First-principles data

1. amorphous In-Zn oxide (In:Zn = 1:5), Zn atom (neighbours O at 1.91, 1.94 and 2.03 Å; H at 1.65 Å; nearest metal Zn at 2.86 Å; 1.65 Å from the defect) at interstitial H (charge -1; as H on metal; nearest metals Zn at 1.7 Å, Zn at 1.7 Å, Zn at 2.1 Å, Zn at 2.6 Å and In at 3.1 Å): LAK ΔSCF on r²SCAN geometries (remark: not checked against measurements; a learned potential made the glass; usually not the lowest form at this charge; without the cell's charged background, about 0.2 eV higher per unit of positive charge) XPS chemical shift ΔE_b of the Zn 2p level relative to its mean in the defect-free film -0.13 eV
2. OH-terminated α-cristobalite SiO2(101) with 4.9 OH nm⁻² as single silanols, reaction O-SiH2(NHtBu)* + iPrOH → O-SiH2(OiPr)* + tBuNH2 (co-reactant's ligand exchange; following O-H* + SiH2(NHtBu)2 → O-SiH2(NHtBu)* + tBuNH2; the grafted Si is bonded to one O of the surface), 1.63 nm² supercell: r²SCAN+rVV10 TS bond length of the new Si-O bond 2.10 Å, TS bond length of the new H-O bond 1.31 Å, TS bond length of the new H-N bond 1.05 Å, interatomic O-H distance at the TS for the shorter of two bonds that break 1.11 Å, transition-state O-H bond length, longer of the two bonds broken 1.77 Å, TS bond length of the scissile Si-N bond 1.86 Å
3. hydroxylated monoclinic HfO2(-111), with 2.3 terminal OH and 2.3 bridging OH per nm², Ta atom (in C8H24N4Ta; bonded to 4 N, and to 2 O of the surface) of the adsorbed product of the step O-H* + Ta(NMe2)5 → O-Ta(NMe2)4* + HNMe2, coverage 0.76 per nm²: r²SCAN+rVV10 (remark: the product may have lower forms) smallest bond length d(Ta–N) 1.99 Å, max. Ta-N bond distance 2.29 Å, min. Ta-O bond length (to surface) 1.97 Å, d_max(Ta–O_surf) 2.21 Å, z coordinate relative to the highest non-hydrogen atom of the slab without adsorbate 1.2 Å
4. Si diffusion along the Σ7 (321)[-111] symmetric tilt grain boundary in fcc Rh: DFT (r2SCAN) (remark: this method missed its lab check) E_m of the Si–vacancy complex on Rh sites, ∥ [-111] 1.32 eV, E_m of the Si–vacancy complex on Rh sites, ∥ [1-45] 1.46 eV, energy barrier for Si interstitial or interstitialcy migration along [1-45] 2.41 eV
5. baddeleyite (ZrO2), Al–N defect pair (AlZr–NO), charge +3, spin 1/2, on the O site with 3 Zr at a mean 2.09 Å, about C1 symmetry, nucleus: Zr with 7 O at 2.03 to 2.40 Å, 3.38 Å from the atom with the most spin: hybrid DFT (HSE06) (remark: the isotropic part is numerically unsure by about 3 MHz; the isotropic part lacks core polarization) ⁹¹Zr isotropic hyperfine coupling constant -4.95 MHz
6. a-GaZnO (Ga:Zn = 2:1), O atom (bonded to 3 Ga; to 2 Ga and 1 Zn without the defect; 3.67 Å from the defect) at an O vacancy holding one H (charge -1; as H on metal; the missing O was bonded to 2 Ga and 2 Zn; nearest metals Ga at 1.8 Å, Zn at 2.1 Å, Zn at 2.1 Å, Ga at 2.4 Å and Ga at 3.3 Å): LAK on r²SCAN geometries (remark: such values missed their lab check; a learned potential made the glass; metals trap two of the electrons; includes a lasting rearrangement of the glass) ¹⁷O C_Q -3.39 MHz
7. Al(dmap)(CH3)2 adsorbed on Al/Cu-terminated η2-CuAl(001) (axes b < c < a), dmap: 1-dimethylamino-2-propoxide: rev-vdW-DF2 change in zero-point vibrational energy (ZPVE) upon adsorption 0.02 eV, Bader charge on the adsorbate (net) -0.55 e, ΔΦ upon adsorption (1 adsorbate per 1.48 nm²) -0.92 eV, highest-frequency harmonic mode of the adsorbate 3032 cm-1
8. interstitial Ir in amorphous Ta3N5, q = +2, cell-to-cell mean: r²SCAN+rVV10 on r²SCAN geometries (remark: not checked against measurements; a learned potential made the glass; a lower path may be missing; charge or spin leaves the guest in some cells) E_m for migration 10 Å away from the lowest-energy site 2.54 eV
9. wurtzite GaN with Zn on 16.7% of the cation sites and Zr on 16.7% of the cation sites, (0001) film at +2% biaxial strain, one quasi-random Ga32Zn8Zr8N48 cell, uniform polarization reversal through the layered hexagonal structure: HSE06 on r²SCAN+rVV10 geometries calculated electronic band gap (at the transition state) 2.51 eV
10. gas-phase ligand exchange BBr3 + Al(N(CH3)2)3 → BBr2N(CH3)2 + Al(N(CH3)2)2Br: transition-state theory with Eckart tunneling on ωB97M-V//ωB97X-D3(BJ) (remark: not checked against measurements; in ωB97M-V at 300 °C it's limited by collisions, so only an upper bound; overstated, as the saddle lies below the reactants; the pair may be trapped as a complex) log10(k_∞/k_coll) at 100 °C 0.0, log10(k_∞/k_coll) at 200 °C 0.0, log10(k_∞/k_coll) at 300 °C 0.0, log10(k_∞/k_coll) at 400 °C 0.0
11. single Ta adatom on monolayer h-BN under 3% of biaxial tension: rev-vdW-DF2 (remark: the same calculation in r2SCAN+rVV10 missed its lab check on barriers) hopping barrier along the easiest diffusion direction 0.182 eV
12. H interstitial near the HfSiO4–Si(001) interface, 7.9 Å deep on the Si side of interface 2, lower Si(001)/HfSiO4, 2 Si bonds at q = +1, 1 Si bonds at q = -1: hybrid DFT (HSE06) (remark: one site in one model; a metastable level; this method missed its lab check) +1/0 CTL with respect to the VBM of Si 0.83 eV, (+1/0) charge transition level below the CBM of Si 0.30 eV, E_t − E_v (+1/0), a-HfSiO4 4.08 eV, E_CBM(a-HfSiO4) − ε(+1/0) 1.82 eV, 0/-1 CTL with respect to the VBM of Si 0.73 eV, (0/-1) charge transition level below the CBM of Si 0.40 eV
13. As2Se3 (amorphous), reaction As-Se + NH3 → As-NH2 + H-Se of one molecule with one As-Se bond, encounter complex before reaction at one typical 2.41 Å bond, first shell of attacked As: 3 Se, of departing Se: 2 As, angle at Se 94°: r²SCAN+rVV10 (remark: a learned potential made the glass; other bonds change too) d(As–Se) between the attacked and leaving atoms 2.42 Å, As(attacked)–N(molecule) distance 4.96 Å, N(molecule)–H(transferred) distance 1.03 Å, distance between the leaving-group selenium and the transferring hydrogen 4.13 Å
14. C-type Sc2O3, Al–vacancy defect pair (AlSc–VO), charge +1, C1 symmetry, atom: the defect's Al, with 5 O as neighbours: HSE06 at r²SCAN's lattice ω_E (stiffest axis, all other atoms clamped) 428 cm-1
15. bare a-Al2O3 surface, surface Al atom (bonded to 3 O, and to Cl of the adsorbate; 0.2 Å below the adsorbate-free surface's top heavy atom) beside intact adsorbed BCl3, at a coverage of 0.90/nm²: HSE06 ΔSCF on r²SCAN+rVV10 geometries (remark: its lab check passed, but had no case like this; one small patch, and a learned potential made the glass; its calibration, in a metal, may not carry over; at best metastable, as a reacted form is lower; a bond of the surface opens) binding energy E_b of the aluminum 2p3/2 level with respect to the vacuum level of the surface without adsorbates (calibrated to one measured line) 79.45 eV
16. wurtzite GaN with Be on 12.5% of the cation sites and Si on 12.5% of the cation sites, stress-free, one quasi-random Ga36Be6Si6N48 cell, lowest unconstrained path found for polarization reversal in 48 formula units: HSE06 on r²SCAN+rVV10 geometries (remark: not checked against measurements) activation barrier for ferroelectric switching 88.0 meV per formula unit